According to r²SCAN+rVV10, a top Sc atom (originally bonded to 5 O) carrying 2 HCOO (the surface has 2 H on its O atoms) on clean Sc2O3(111), bixbyite (D5_3) structure (surface unit cell of 1.67 nm²) (remark: a state may be metastable) has a Bader charge of the Sc atom of 2.05 e, a total Bader charge of the ligands of -1.62 e, an outward displacement of the Sc atom of 0.02 Å, a length of the Sc atom's shortest bond to the surface of 1.92 Å and a number of the Sc atom's remaining bonds to the surface of 3.